{"formula": "Sc3CoAg2 intermetallic", "sg": "Cmmm, no. 65", "case": "+1.2% equibiaxial strain in (001)", "xc": "HISS", "D(E) averaged from about 0.4 eV below to about 0.4 eV above EF [states/eV per atom]": 0.510, "ΔE vs. the undeformed cell [meV/atom]": 1.721, "avg. in-plane stress (+ = tension) [GPa]": 1.337}
{"formula": "ZrGa intermetallic", "sg": "Cmcm, no. 63", "xc": "DFT-r2SCAN", "heat of formation [eV per atom]": -0.73}
{"formula": "AgInPb5 intermetallic", "sg": "P4/mmm, no. 123", "xc": "DFT-PBEsol", "remark": "without LO-TO splitting", "highest optical phonon frequency at Γ [cm^-1]": 107}
{"formula": "barium indium antimonide (BaIn4Sb2)", "sg": "C2/m, no. 12", "xc": "DFT (LDA)", "remark": "doubtful: it includes the strain energy of another functional's geometry", "heat of formation [eV per atom]": -0.33}